Computed values

We ran r2SCAN+rVV10//rev-vdW-DF2 on CH2C(O)O adsorbed on Ir(211) (remark: the same calculation in rev-vdW-DF2 missed its lab check) and found that its E_form (ref. CH4(g), H2O(g), H2(g)) is 1.84 eV. We ran optB88-vdW//rev-vdW-DF2 on NH2NH adsorbed on Ru(0001) precovered with 0.6 cymene per nm² (1.59 nm² cell, cymene: p-cymene) (remark: the same calculation in rev-vdW-DF2 missed its lab check on clean surfaces) and found that its formation energy referenced to gas-phase NH3 and H2 is 0.23 eV. We ran optB88-vdW//rev-vdW-DF2 on (CH3)3CN adsorbed on the Si-terminated TaSi2(10-12) surface (remark: the same calculation in rev-vdW-DF2 missed its lab check) and found that its E_form (ref. CH4(g), NH3(g), H2(g)) is 1.44 eV. When F_O in amorphous In-Ga-Zn-O (In:Ga:Zn = 3:1:2) (O site initially coordinated by four In (2.10, 2.18, 2.21, 2.27 Å), Fermi level at the CBM, chemical potentials from ½F2 and ½O2) is calculated with DD-PBE0 (remark: a learned potential made the glass; not checked against measurements; one site in one model), the formation energy in charge state +1 is -0.91 eV. We ran rev-vdW-DF2 on acac adsorbed on Ni/Si-terminated NiSi(010) (axes b < a < c) (acac: acetylacetonate) (remark: this method missed its lab check) and found that its E_form (ref. CH4(g), H2O(g), H2(g)) is 2.53 eV. When amorphous In-Ga-O (In:Ga = 1:1) containing one interstitial O2 molecule (relative to O2 in the gas phase, Fermi level at the CBM, averaged over positions next to voids) is calculated with HSE06 (relaxed in HSE06) (remark: a learned potential made the glass; not checked against measurements, and a related check on crystals missed; without dispersion), the formation energy in charge state 0 is 1.24 eV, the formation energy in charge state -1 is 0.54 eV and the formation energy in charge state -2 is 0.00 eV. We ran RPBE//rev-vdW-DF2 on cyclo[CH(SiCl2)CHCHCHCH] adsorbed on RuSi(110) (CsCl structure) with mixed Ru/Si termination (remark: the same calculation in rev-vdW-DF2 missed its lab check) and found that its E_f (vs. HCl(g), SiH4(g), CH4(g), H2(g)) is 4.83 eV. We ran DD-PBE0 on interstitial O in amorphous In-Ga oxide (In:Ga = 2:1) (at a site where it rests at charge 0 as a peroxide ion, with O bonded to In at 2.14 Å, In at 2.15 Å, and O bonded to In at 2.27 Å, In at 2.28 Å, In at 2.63 Å, Fermi level at the conduction band minimum, against ½O2) (remark: a learned potential made the glass; not checked against measurements, and a related check on crystals missed; one site in one model) and found that its formation energy in charge state -2 is -1.18 eV. When interstitial H near the Si(110)/SiO2 interface (5.2 Å into the amorphous SiO2 from interface 2, bonded to 1 O at charge +1, bonded to 1 Si at charge -1, Fermi level at the VBM of Si, against H2 molecules) is calculated with HISS (remark: one site in one model; a lower state of another sort isn't counted; not checked against measurements), the defect formation energy in charge state 0 is 2.41 eV. We ran HSE06 on N-doped amorphous Ga-Zn-O (one N_O, Ga:Zn = 1:5) (O site initially coordinated by four Zn (1.85, 1.94, 2.02, 2.44 Å), Fermi level at the CBM, chemical potentials from ½N2 and ½O2) (remark: a learned potential made the glass; not checked against measurements, and a related check on crystals missed; a single hole may be bound too weakly; one site in one model; includes a lasting rearrangement of the glass) and found that its formation energy in charge state 0 is 4.17 eV. We ran rev-vdW-DF2 on atomic Ni adsorbed on Al/Ni-terminated NiAl(110) precovered with 7.5 Al(CH3) per nm² (slab area 0.94 × 10⁻¹⁴ cm² per cell) (remark: this method missed its lab check on clean surfaces) and found that its E_f vs. bulk Ni is -0.46 eV and its coverage-induced change in adsorption energy from the clean surface (positive if weaker) is -1.42 eV. When a Ge vacancy near the interface of SiO2 on relaxed Si0.75Ge0.25(001) (7.9 Å into the Si0.75Ge0.25 from interface 1, at a site bonded to 1 Ge + 3 Si, Fermi level at the VBM of Si0.75Ge0.25, against Ge) is calculated with HISS (remark: one site in one model; not checked against measurements), the defect formation energy in charge state +2 is 4.42 eV, the defect formation energy in charge state +1 is 4.20 eV, the defect formation energy in charge state 0 is 4.56 eV, the defect formation energy in charge state -1 is 5.09 eV and the defect formation energy in charge state -3 is 7.90 eV. When CHCCHC* on Al/Ir-terminated IrAl(110) is calculated with optB88-vdW//rev-vdW-DF2 (remark: the same calculation in rev-vdW-DF2 missed its lab check), the formation energy referenced to gas-phase CH4 and H2 is 5.63 eV. When F on O's site in amorphous In2O3 (at an O site originally bonded to In at 2.12 Å, In at 2.12 Å, In at 2.18 Å, In at 2.25 Å, Fermi level at the conduction band minimum, against ½F2 and ½O2) is calculated with HISS (remark: a learned potential made the glass; not checked against measurements; one site in one model; the ion has left its site, so it's more like an interstitial near a neutral vacancy), the formation energy in charge state -1 is 1.72 eV. When SiClI adsorbed on the Si-terminated Mo3Si(110) surface is calculated with rev-vdW-DF2 (remark: this method missed its lab check), the E_f (vs. HCl(g), SiH4(g), HI(g), H2(g)) is -2.80 eV. We ran optB88-vdW//rev-vdW-DF2 on SiH3 adsorbed on Si-terminated NiSi2(111) precovered with 3.3 (EtCp) per nm² (slab area 1.54 × 10⁻¹⁴ cm² per cell) (remark: the same calculation in rev-vdW-DF2 missed its lab check on clean surfaces; the layer has a lower arrangement that the search missed; the search may have missed a lower arrangement of the layer) and found that its formation energy referenced to gas-phase SiH4 and H2 is -0.23 eV. We ran HISS on N-doped amorphous In-Ga-O (one N_O, In:Ga = 1:2) (at an O site originally bonded to Ga at 1.79 Å, Ga at 1.83 Å, Fermi level at the conduction band minimum, against ½N2 and ½O2) (remark: a learned potential made the glass; not checked against measurements, and a related check on crystals missed; one site in one model) and found that its formation energy in charge state +1 is 5.78 eV and its formation energy in charge state -1 is 3.39 eV. We ran HISS on the nitrogen-on-oxygen substitutional defect in InGaZnO4 (amorphous) (site-averaged, EF at the CBM, relative to ½N2 and ½O2) (remark: a learned potential made the glass; not checked against measurements, and a related check on crystals missed; a single hole may be bound too weakly) and found that its formation energy in charge state 0 is 4.79 eV. We ran HSE06 on N_O in amorphous In-Ga-Zn-O (In:Ga:Zn = 5:1:6) (EF = EC, μ = ½E(N2) and ½E(O2), site with original d(O–Ga) = 1.82 Å, d(O–Zn) = 1.85 Å, d(O–In) = 2.06 Å) (remark: a learned potential made the glass; not checked against measurements, and a related check on crystals missed; a single hole may be bound too weakly; one site in one model) and found that its formation energy in charge state 0 is 4.47 eV. When a neutral Si vacancy defect (Vac_Si) in tungsten silicide WSi2 (I4/mmm) is calculated with RPBE on r2SCAN geometries (remark: not checked against measurements; may not be converged with the cell's size), the formation energy referenced to bulk Si is 1.80 eV. When CH3C(CH)OH adsorbed on Mo(110) is calculated with RPBE//rev-vdW-DF2 (remark: the same calculation in rev-vdW-DF2 missed its lab check), the E_form (ref. CH4(g), H2O(g), H2(g)) is 3.07 eV. When a-In-Ga-O (In:Ga = 1:5) containing an O_i defect (site whose q = 0 relaxed structure is a peroxide, Ga–O distances 1.93 and 2.01 Å to one O and 1.94 and 2.18 Å to its partner, n-type limit with EF at the CBM, ½O2 reservoir) is calculated with DD-PBE0 (remark: a learned potential made the glass; not checked against measurements, and a related check on crystals missed; a single hole may be bound too weakly; one site in one model), the formation energy in charge state -1 is -0.42 eV. When CHNH2 adsorbed on the Al-terminated Al3Ta(110) surface is calculated with optB88-vdW//rev-vdW-DF2 (remark: the same calculation in rev-vdW-DF2 missed its lab check), the E_form (ref. CH4(g), NH3(g), H2(g)) is 1.27 eV. We ran RPBE//rev-vdW-DF2 on atomic O coadsorbed with 6.0 preadsorbed Cl atoms per nm² on Rh(111) (slab area 1.01 × 10⁻¹⁴ cm² per cell) (remark: the same calculation in rev-vdW-DF2 missed its lab check on clean surfaces) and found that its formation energy referenced to gas-phase H2O and H2 is 1.17 eV and its coverage-induced change in adsorption energy from the clean surface (positive if weaker) is 0.56 eV.